DFT results

Ta2ZnS4 (tantalum zinc sulfide) in P-3m1, Ni dopant on a Zn site, 1 in 4 by PBE+D3(BJ) -> net spin moment of the cell 0.781 μB, largest spin moment on one atom 0.460 μB
AlBAs2 in I212121, neutral B-on-As antisite (site 1 of 3), 32-atom cell by r2SCAN (remark: doubtful: the k-mesh, or the interpolation on it, may be too coarse) -> net spin moment of the cell 0.074 μB, largest spin moment on one atom 0.026 μB
ordered GaSe0.625S0.375 in P3m1, As dopant on a S site (site 3 of 3), 1 in 9 by r2SCAN+D3(BJ) (remark: doubtful) -> net spin moment of the cell 0.125 μB, largest spin moment on one atom 0.029 μB
B1 KCl, S dopant on a Cl site, 1 in 16 by revPBE -> net spin moment of the cell 1 μB, largest spin moment on one atom 0.941 μB
α-PbO2-type GeO2 in Pbcn, Ag dopant on a Ge site, 12.5% Ag by PBE+D3 -> net spin moment of the cell 1 μB, largest spin moment on one atom 0.338 μB
ScIn2AlO6 (scandium indium aluminum oxide) in R3, neutral In vacancy defect (site 2 of 2), 40-atom cell by PBEsol -> net spin moment of the cell 2.999 μB, largest spin moment on one atom 0.360 μB
ordered In0.5Ga0.5Se in P-6m2, Pb dopant on an In site, 12.5% Pb by HSE06 (remark: doubtful) -> net spin moment of the cell 0.500 μB, largest spin moment on one atom 0.094 μB
ordered Ge0.25Si0.75O2 in C2, Al dopant on a Si site (site 2 of 2), 1 in 6 by PBEsol -> net spin moment of the cell 1 μB, largest spin moment on one atom 0.100 μB
Ge5SiN8 in Pm, Al substituting for Ge (site 2 of 5), 1 in 10 by PBEsol (remark: doubtful) -> net spin moment of the cell 0.001 μB, largest spin moment on one atom 0.000 μB
2H-AlP, neutral P vacancy defect, 36-atom cell by LDA (remark: doubtful) -> net spin moment of the cell 0.001 μB, largest spin moment on one atom 0.000 μB
GaAlO3 in R32, neutral Ga vacancy, 40-atom cell by PBEsol -> net spin moment of the cell 3 μB, largest spin moment on one atom 0.291 μB
ordered In0.4Ga0.6P in Cm, Pb dopant on a Ga site (site 3 of 3), 11.1% Pb by revPBE (remark: doubtful) -> net spin moment of the cell 0.157 μB, largest spin moment on one atom 0.015 μB
ordered Mg0.5Zn0.5O in P3m1, neutral Mg vacancy defect (site 2 of 3), 36-atom cell by WC (remark: doubtful: the moment doesn't fit the electron count, so bands are partly filled on this k-mesh) -> net spin moment of the cell 1.746 μB, largest spin moment on one atom 0.424 μB
Zn2Cd2Se3Te in P3m1, neutral Cd vacancy (next to 4 Se), 32-atom cell by PBE -> net spin moment of the cell 0.002 μB, largest spin moment on one atom 0.000 μB
La2FeAlO6 in R-3, neutral La vacancy, 40-atom cell by PBEsol -> net spin moment of the cell 16.98 μB, largest spin moment on one atom 3.560 μB
LiNbO3-type LiTaO3, Ti dopant on a Ta site, 1 in 8 by PBEsol -> net spin moment of the cell 0.999 μB, largest spin moment on one atom 0.109 μB